DFT results

## triclinic SrFe4O8 (P-1, No. 2)
r2SCAN+U results
magnetic moment: 0.00 μB/atom

## monoclinic C7H4AgNO2S2 (P21/c, No. 14)
r2SCAN+rVV10 results
electron effective mass: 2.30 m_e

## C22H24N2O6 (P-1)
r2SCAN+rVV10 results
hole mass (at 16° from b): 1.3 m_e
hole mass (at 16° from the normal to the bc plane): 2.0 m_e

## trigonal AlP3O9 (aluminium metaphosphate) (P-3c1, No. 165)
r²SCAN results
electron mass (in the ab plane): 0.51 m_e
electron mass (along c): 0.60 m_e

## monoclinic RbTlBeCl4 (P21/m, No. 11)
r2SCAN shifted to the HSE06 gap + spin-orbit coupling results
onset of direct absorption at 1 per μm: 5.32 eV
theoretical onset above band gap: 0.06 eV
onset of direct absorption at 10 per μm: 5.36 eV
direct absorption at 589 nm: 0.00 per μm
efficiency of an ideal solar cell 0.5 μm thick by direct absorption: 0.0 %

## monoclinic K3PmSm2O6 (C2/m, No. 12)
r²SCAN results
electron effective mass: 0.69 m_e

## trigonal Na2UBr6 (P-31m, No. 162)
r2SCAN+rVV10 results
nearest neighbours (U–Br): 2.79 Å
nearest neighbours (Na–Br): 2.94 Å

## tetragonal La2PdPt3Si4 (P-4m2, No. 115)
r²SCAN results
states at the Fermi level per eV per atom of its element (La 5d): 0.70
states at the Fermi level per eV per atom of its element (La 4f): 0.089
states at the Fermi level per eV per atom of its element (Pd 4d): 0.37
states at the Fermi level per eV per atom of its element (Pt 5d): 0.28
states at the Fermi level per eV per atom of its element (Si 3p): 0.40